Simulation summary

The (012) surface of monoclinic Ge3Ni4Sn in P2_1/m (nonmagnetic calculation) was studied in r2SCAN, where its γ_surf equals 1.22 J m-2. Within r2SCAN, the (103) surface of Ti5Si2Sb in I4/mcm is found to have a γ_surf of 1.98 J m-2. Within r2SCAN, the (001) surface of monoclinic O8TiW2 in C2/c is found to have a γ_surf of 0.46 J m-2. The (11-22) surface of trigonal N2TiZn in P3m1 was studied in r2SCAN, where its γ_surf equals 1.67 J m-2. The (103) surface of tetragonal Al4PtSi2Tb2 in I4/mmm was studied in r2SCAN, where its γ_surf equals 1.43 J m-2. The (100) surface of cubic Bi2Pd3S2 in I2_13 was studied in r²SCAN+rVV10, where its γ_surf equals 0.86 J m-2. Within r2SCAN, the (20-21) surface of Sc2AsSe in P63/mmc is found to have a γ_surf of 1.01 J m-2. The (101) surface of Cu2InGaSe4 in I-4 was studied in r2SCAN, where its γ_surf equals 0.43 J m-2. Within r²SCAN+rVV10, the (112) surface of tetragonal Ag2Y in I4/mmm is found to have a γ_surf of 1.37 J m-2. Within r²SCAN+rVV10, the (0001) surface of rhombohedral Bi2Se6Sr3 in R-3m is found to have a γ_surf of 0.15 J m-2. The (102) surface of tetragonal BNiTa4 in P4/mcc (nonmagnetic calculation) was studied in r2SCAN (remark: perhaps lowered by a distortion), where its γ_surf equals 3.12 J m-2. The (111) surface of orthorhombic As2BaCu in Cmcm was studied in r²SCAN+rVV10, where its γ_surf equals 0.72 J m-2. Within r²SCAN+rVV10, the (001) surface of tetragonal AsErOZn in P4/nmm is found to have a γ_surf of 1.03 J m-2. Within LDA, the (10-11) surface of rhombohedral Be3Ta in R-3m is found to have a γ_surf of 3.17 J m-2. The (100) surface of tetragonal LiSi2Y2 in P4/mbm was studied in r2SCAN, where its γ_surf equals 1.28 J m-2. Within r2SCAN, the (10-13) surface of hexagonal SeZr2 in P6_3/mmc is found to have a γ_surf of 1.56 J m-2. The (010) surface of orthorhombic BrI2Rb3 in Immm was studied in r²SCAN+rVV10, where its γ_surf equals 0.15 J m-2. The (001) surface of tetragonal AsBiIn2 in I-42d was studied in r²SCAN+rVV10, where its γ_surf equals 0.63 J m-2. Within r²SCAN+rVV10, the (01-15) surface of rhombohedral Ba3O8V2 in R-3m is found to have a γ_surf of 0.79 J m-2. Within r2SCAN, the (102) surface of Sr2H2Te in I4/mmm is found to have a γ_surf of 0.53 J m-2. Within r2SCAN, the (110) surface of tetragonal Be2MgZr2 in P4/mbm is found to have a γ_surf of 1.81 J m-2. Within r2SCAN, the (310) surface of cubic CdS4Zn3 in P-43m is found to have a γ_surf of 0.72 J m-2. The (101) surface of orthorhombic Ba5Ga4Se10 in Fmm2 was studied in r2SCAN, where its γ_surf equals 0.39 J m-2. Within r2SCAN, the (041) surface of Th2Cu2Tl in Cmmm is found to have a γ_surf of 1.16 J m-2. Within r2SCAN, the (150) surface of orthorhombic BNiV in Cmcm (nonmagnetic calculation) is found to have a γ_surf of 3.15 J m-2. The (301) surface of tetragonal Au4Cu5 in I4/mmm was studied in r2SCAN, where its γ_surf equals 1.16 J m-2. The (101) surface of tetragonal SiZr3 in P4_2/n was studied in PBEsol, where its γ_surf equals 1.94 J m-2. Within r2SCAN, the (331) surface of cubic HfNi4Pd in F-43m is found to have a γ_surf of 2.49 J m-2. The (11-20) surface of rhombohedral Hg5SSe4 in R3m was studied in r2SCAN, where its γ_surf equals 0.20 J m-2. Within r2SCAN, the (221) surface of triclinic Ca4N4Os in P-1 is found to have a γ_surf of 0.75 J m-2. The (010) surface of orthorhombic CuOTi3 in Cmcm was studied in r²SCAN+rVV10, where its γ_surf equals 2.30 J m-2. The (110) surface of KGe2N3 in Cmc21 was studied in r²SCAN+rVV10, where its γ_surf equals 1.09 J m-2.